Simulation summary

Formula  Space group  Case  Method  Remark  Result
surface reaction MoO2(CH3)I_ads → MoO2I_ads + CH3_ads over Mo(110)  -  -  harmonic transition-state theory on RPBE//rev-vdW-DF2  the barrier may be too low, as DFT didn't follow the whole path  200 °C forward rate constant, log10(k/s⁻¹) 9.9; 300 °C forward rate constant, log10(k/s⁻¹) 10.5; 400 °C forward rate constant, log10(k/s⁻¹) 10.9
one Cr atom on free-standing graphene with a single C vacancy under 2% biaxial tensile strain  -  where it lands  r²SCAN+rVV10  -  Bader charge of Cr 1.21 e; Hirshfeld atomic spin moment, Cr 2.39 μ_B; total magnetization 2 μ_B; d_min(Cr–C) 1.86 Å
amorphous 2:1:1 indium-gallium-zinc oxide  -  O atom (bonded to 1 In, 1 Ga and 2 Zn; 2.94 Å from the defect) at an O vacancy holding one H (charge +1; as H on metal; the missing O was bonded to 3 In and 1 Zn; nearest metals Zn at 1.9 Å, In at 2.1 Å, In at 2.5 Å, In at 2.6 Å and Zn at 3.5 Å)  r²SCAN  such values missed their lab check; a learned potential made the glass  ¹⁷O C_Q 2.73 MHz; η (EFG) 0.65
amorphous 4:2:3 indium-gallium-zinc oxide  -  O atom (bonded to 2 In and 1 Ga; 3.19 Å from the defect) at an O vacancy holding two H (charge 0; as two H on metals; the missing O was bonded to 2 In and 2 Ga; nearest metals Ga at 1.7 Å, Ga at 2.2 Å, In at 2.4 Å, In at 2.4 Å and Zn at 3.6 Å)  r²SCAN  not checked against measurements; a learned potential made the glass; with the core hole its sign may differ  initial-state chemical shift of the O 1s binding energy from its mean in the defect-free film -0.24 eV; O 1s binding energy shift in the initial-state approximation, relative to the same atom without the defect 0.20 eV
HfO2 in the tetragonal P42/nmc phase with 6.25% silicon substitution on the cation sublattice  -  clamped to the polar phase's (111) plane at +1% biaxial strain, in its own lowest orientation, one quasi-random Hf30Si2O64 cell  GGA-PBEsol  not checked against measurements; the tetragonal cell is distorted, and is tetragonal only on average  smallest pseudocubic lattice constant 5.005 Å; intermediate pseudocubic lattice parameter 5.092 Å; longest pseudocubic lattice parameter 5.177 Å
B in place of one Al atom 2.1 Å below the Al/Ni-terminated NiAl(110) surface  -  -  RPBE on rescaled rev-vdW-DF2 geometries  the same calculation in rev-vdW-DF2 missed its lab check on pure metals  substitution energy of B for Al (B referenced to gas-phase BH3 minus 3/2 H2, Al to solid Al) 1.07 eV; ΔE_seg (this site minus the equivalent site at 4.2 Å depth) -0.24 eV
oxygen vacancy near the a-HfO2/a-In3GaZn2O8 interface  -  1.2 Å into the amorphous In3GaZn2O8 from interface 1, total charge +1, reaction: H in the O vacancy → the vacancy + H on a nearby anion  r²SCAN + harmonic transition-state theory  one path at one site in one model; only H's modes are counted; no tunnelling; not checked against measurements  kH/kD for the forward reaction at 125 °C 1.7; kH/kD for the forward reaction at 400 °C 1.5
gas-phase reaction BiMe2(OMe) → BiMe2 + OMe  -  -  a collision-limit estimate on ωB97M-V//PBE0-D3(BJ)  not checked against measurements  upper-limit estimate of log10(k∞ / s⁻¹) at T = 200 °C -8.4; upper-limit estimate of log10(k∞ / s⁻¹) at T = 300 °C -3.7; upper-limit estimate of log10(k∞ / s⁻¹) at T = 400 °C -0.4
polar orthorhombic (Pca21) ZrO2 with Al on 3.12% of the cation sites and F on 1.56% of the anion sites  -  stress-free, one quasi-random Zr31AlO63F cell, single domain, axis 1 the long one and 3 along the polarization as counted from fluorite  DFT-LDA  not checked against measurements  C11 382 GPa; C22 387 GPa; C33 374 GPa; C23 132 GPa; C13 121 GPa; C12 155 GPa
one V atom on free-standing single-layer h-BN with a one-ring hole of six atoms, mono-H-terminated at its 6 rim atoms  -  -  rev-vdW-DF2 on r²SCAN+rVV10 geometries  the same calculation in r2SCAN+rVV10 missed its lab check  binding energy at the most stable site, relative to the free atom (positive = bound) 0.78 eV; relative energy of the permeation transition state (reference: isolated atom) -0.23 eV; energy of the lowest-energy site referenced to the adatom on the pristine sheet -0.01 eV; energy of the penetration transition state referenced to the adatom on the pristine sheet 0.54 eV
ZrN  Fm-3m  randomly placed H atoms on N sites, 5.8 per 100 lattice sites, or 12% of the N sites  GGA-PBEsol  -  RMS atomic displacement from lattice sites 0.03 Å; largest principal strain against the perfect crystal at equal volume (in any cell, uncertain by up to 2 points) 0.2 %
the reaction Ti(N(CH3)2)4* → Ti(N(CH3)2)3* + N(CH3)2* on Si-terminated C54-TiSi2(111) precovered with 8.8 Si per nm²  -  1.82 nm² cell  rev-vdW-DF2  this method puts whole depositions too far uphill; the surface itself rearranges; the search may have missed a lower arrangement of the layer  ΔrE for separately adsorbed species -0.66 eV
baddeleyite-type HfO2  -  Ru in an interstitial position (Ru_i), net spin 2 μB at charge +2 and 1 μB at charge +1  HSE  the spin is unsure; the host also self-traps holes; such values missed their lab check  emission bandwidth at 0 K for hole capture by a center of charge +1 0.51 eV
Ca-substituted perovskite SrTiO3 (4 Ca on Sr sites per 8 formula units)  -  one quasi-random cell, (001) film at 0% biaxial strain, space group Pm  r²SCAN+rVV10  not checked against measurements; for one orientation of the dopants  maximum atomic displacement of O relative to its ideal position 0.39 Å
BN  F-43m  in shear on (111) along [11-2], other stresses relaxed  RPBE  the same calculation in r2SCAN missed its lab check; the crystal gives way abruptly  ideal shear strength τ_max (first peak of true stress vs. strain) 64.5 GPa
gas-phase dissociative ionization e⁻ + MeCN → CMe + N⁺ + 2 e⁻  -  parent molecule: acetonitrile  r²SCAN-D4//ωB97X-D3(BJ)  -  thermochemical onset at 0 K 23.82 eV
Zr-substituted perovskite SrTiO3 (2 Zr on Ti sites per 8 formula units)  -  one quasi-random cell, stress-free, space group Cmc21, pseudocubic axes a ≤ b ≤ c, single domain at 0 K and fixed strain  DFT-LDA  the same calculation in r2SCAN+rVV10 missed its lab check; the cell is polar, so this may be a frozen ferroelectric's response; its symmetry isn't settled; omits the quantum motion that keeps real SrTiO3 non-polar  large-signal permittivity along b over ±1 MV/cm 166; P(1 MV/cm) − P(0) along b 14.57 μC/cm2; energy storage density at 1 MV/cm along b 4.33 J/cm³
elementary step C2H4_ad → 2 CH2_ad on Si-terminated Mo5Si3(110)  -  -  harmonic transition-state theory on RPBE//rev-vdW-DF2  -  200 °C forward rate constant, log10(k/s⁻¹) -4.5; 300 °C forward rate constant, log10(k/s⁻¹) -1.5; 400 °C forward rate constant, log10(k/s⁻¹) 0.7; log10(k_rev/s⁻¹) at 300 °C, per site at unit coverages 1.0; common logarithm of the reaction probability per molecule striking the surface from the gas at 300 °C -10.7
splitting of Si(OSiH3)(CH3)2–OSiH3 (a cluster mimicking low-k organosilica) at the Si–O bond by HF under aqueous conditions  -  3 further explicit waters, etchant at 1 mol/L, associative path  ωB97M-V/SMD//B3LYP-D4  this method missed its lab check  ΔG‡ at 25 °C (maximum rise in G from the reactants or any prior minimum) 89.6 kJ/mol; log₁₀(k_TST/s⁻¹) per bond (25 °C, [etchant] = 1 M) -2.9; log k2 (Eyring, per bond, k2 in M⁻¹ s⁻¹, 25 °C, infinite dilution) -2.9
splitting of adsorbed SiHN(CH3)2 into adsorbed SiN(CH3)2 and one hydrogen adatom on the silicon-terminated (10-11) plane of hexagonal MoSi2  -  -  harmonic transition-state theory on optB88-vdW//rev-vdW-DF2  the same calculation in rev-vdW-DF2 missed its lab check on barriers  200 °C forward rate constant, log10(k/s⁻¹) 4.6; 300 °C forward rate constant, log10(k/s⁻¹) 6.2; 400 °C forward rate constant, log10(k/s⁻¹) 7.3; log10(k_rev/s⁻¹) at 300 °C, per site at unit coverages 2.3
interstitial B at the metastable form of the Σ5 (310)[001] symmetric tilt grain boundary in θ-CuAl2  -  one solute atom per 0.91 nm²  r²SCAN  not checked against measurements  free-surface minus interface segregation energy per solute atom (Rice-Wang, negative = embrittling), with the solute at its as-cleaved surface site 0.41 eV; change in work of separation per unit area (solute left in its as-cleaved position) 0.07 J/m2; free-surface segregation energy of an interstitial solute in bulk CuAl2, solute at its post-cleavage position without relocation (negative if favourable) -0.36 eV
the reaction RhH(CO)4* + O* → RhH(CO)3* + CO2* on Rh(111)  -  -  RPBE//rev-vdW-DF2  a bond is so stretched that an adsorbate may be little more than its pieces; the barrier may be far too high, as the path may not begin at the reactant's lowest pose; only an estimate, as no saddle converged  activation energy relative to the separately adsorbed reactants 1.29 eV
gas-phase dissociative ionization e⁻ + n-C4H10 → nBu + H⁺ + 2 e⁻  -  parent molecule: butane  ωB97M-V//ωB97X-D3(BJ)  -  thermochemical onset at 0 K 17.73 eV
gas-phase dissociative electron attachment e⁻ + GeMe2(SiH3) → GeMe(SiH3)⁻ + CH3  -  -  r²SCAN-D4//ωB97X-D3(BJ)  not checked against measurements  thermochemical onset at 0 K 0.77 eV
Al1 Cu3  Pmmn  vacancy-mediated Cu self-diffusion jump, 2.56 Å jump with fractional vector 0, 0.5, 0, from the 4e Cu site to an equivalent one, with the a axis shorter than b  r²SCAN  not checked against measurements  forward hop barrier 0.74 eV
hydroxylated (101) face of α-cristobalite SiO2 with 4.9 OH nm⁻² present as single silanols  -  gain peak (mostly the O-H stretch of hydrogen-bonded OH bonded to Si) in the infrared difference spectrum (after less before, reacting groups only, field normal to the surface, 20 cm-1 line width) of the step Hf-O-H* + SiH3(NiPr2) → Hf-O-SiH3* + HNiPr2 (earlier: HfCl4 binds at O-H and loses Cl as HCl, then H2O replaces the grafted group's Cl with OH, releasing HCl (three times)), 1.6 nm² cell  r²SCAN+rVV10  such values missed their lab check in r2SCAN+rVV10; the product may have lower forms  ν̃_harm 3403 cm-1
amorphous 2:1:2 indium-gallium-zinc oxide  -  In atom (with a share of the trapped electrons; neighbours O at 2.15, 2.19, 2.19 and 2.19 Å; nearest metal Zn at 2.76 Å; 1.76 Å from the defect) at an O vacancy (charge 0; the missing O was bonded to 1 In, 1 Ga and 1 Zn; nearest metals Zn at 1.7 Å, In at 1.8 Å, Ga at 2.4 Å, Zn at 2.9 Å and In at 3.2 Å)  r²SCAN  such values missed their lab check, which had only other elements; a learned potential made the glass  indium-115 quadrupolar coupling C_Q 336 MHz; η (EFG) 0.14
amorphous InGaZnO4 of low density (5.53 g/cm³)  -  O atom (bonded to 1 In, 1 Ga and 1 Zn; 3.79 Å from the defect) at an O vacancy holding one H (charge +1; as H on metal; the missing O was bonded to 1 In, 1 Ga and 1 Zn; nearest metals Zn at 1.9 Å, In at 2.1 Å, Ga at 2.7 Å, Zn at 3.4 Å and Zn at 3.4 Å)  LAK on r²SCAN geometries  such values missed their lab check; a learned potential made the glass; includes a lasting rearrangement of the glass; the sign means little, as η is near 1  ¹⁷O C_Q 4.16 MHz
adsorbed WOCl4 on hydroxylated alpha-Al2O3(0001), 15.3 bridging OH/nm²  -  coverage 0.73 per nm², intact  r²SCAN+rVV10  a bond of the surface opens  deformation energy of the surface 1.92 eV; deformation energy of the adsorbate 1.84 eV; E_int between the deformed adsorbate and surface -4.85 eV; nonlocal correlation contribution to the adsorption energy (dispersion) -0.48 eV; zero-point vibrational energy difference upon adsorption 0.02 eV; highest adsorbate harmonic frequency 986 cm-1
gas-phase dissociative electron attachment e⁻ + MoOCl(NEtMe) → MoOCl + NEtMe⁻  -  -  r²SCAN-D4//ωB97X-D3(BJ)  not checked against measurements; a ground state's spin is unsure  thermochemical onset at 0 K 2.78 eV
reaction of [Sn(H2O)5]²⁺ with H2PO4⁻ in water to give [Sn(H2PO4)(H2O)4]⁺ and H2O  -  ligand, in any protonation state: phosphate  ωB97M-V/SMD//B3LYP-D4 with 12 explicit outer waters plus a DLPNO-CCSD(T) correction found without them  the same calculation in ωB97M-V/SMD missed its lab check; the method's mean absolute error on like measurements is 2.3 log units  decadic logarithm of the complexation constant at 25 °C 0.1
rhombohedral Bi2Te3  R-3m  Ga on Bi's site  r²SCAN+rVV10 with HSE06 band edges  such peaks were too low in GaN; this method missed its lab check on levels  luminescence peak if a centre of charge -2 captures a hole radiatively 0.53 eV